compound & symmetry & case & expt. & method & remark & work function [eV] \\
\hline
Mg$_{5}$In$_{2}$Sn$_{2}$ & - & (001)-oriented film, slab thickness of about 12 Å, indexed in the ordered cell, In atoms nearest the surface replaced with Al & - & HISS & - & 3.77 \\
La$_{4}$Sn$_{2}$O(1 0 0) slab & I4/mmm & 12.1 Å thin film & - & rev-vdW-DF2 & - & 3.10 \\
Ta$_{3}$Te$_{4}$(0001) slab & P6$_{3}$/m & 7.1 Å thin film & - & HISS & - & 4.91 \\
SrPdAuAs$_{2}$ & - & (100)-oriented film, around 9 Å in thickness, indices relative to the ordered structure's axes & - & SCAN+rVV10 & - & 4.12 \\
Ga$_{5}$P$_{2}$As$_{2}$Sb(1 0 0) slab & C2 & 4.5 Å thin film & - & DFT (PBEsol) & doubtful & 4.55 \\
Ba$_{3}$Pd$_{2}$Ga$_{2}$(1 0 0) slab & Immm & 8.7 Å thin film & - & WC & - & 1.90 \\
Sr$_{2}$IrZn(11$\bar{2}$0) slab & R3m & 19.5 Å thin film & - & DFT (r2SCAN) & - & 2.84 \\
Y2CoAl4Ge2 & - & (001) film, about 10 Å thick (on the ordered crystal's own axes), with La for the outermost Y & - & DFT (LDA) & - & 2.60 \\
Pt(0 0 1) slab & - & 9.8 Å thin film & Pt (Fm-3m): work function 5.36 eV (approximate value) & DFT (r2SCAN) & - & 5.74 \\
Y$_{2}$NiIn(1 1 0) slab & P4/mmm & 9.6 Å thin film & - & MGGAC & - & 3.42 \\
Hf2MnIr & P4/mmm & (110) surface, 4.5 Å film & - & PBEsol+SOC & - & 4.03 \\
MoAl$_{4}$(1 0 0) slab & I4/m & 16.4 Å thin film & - & hybrid DFT (HSE06) & - & 4.63 \\